Al2Si2O7 in P21/c by GGA-PBEsol -> elastic Debye temperature 753.9 K